Simulation summary

[HSE06] IGZO (P2/m), Li_Zn–Si_Ga, Ga and Zn ordered in rows, charge +1, spin 1/2, about C1 symmetry: total gallium spin population = -0.01 electrons, total indium spin population = 0.00 electrons, total lithium spin population = -0.01 electrons, total oxygen spin population = 1.02 electrons, total silicon spin population = 0.00 electrons, total zinc spin population = 0.00 electrons
[PBEsol on HSE06 geometries] α-quartz silica (P3221), Ga_Si–H_i, charge -1, spin 1/2, about C1 symmetry (remark: this charge is never the stable one): total gallium spin population = 0.51 electrons, total hydrogen spin population = 0.00 electrons, total oxygen spin population = 0.45 electrons, total silicon spin population = 0.03 electrons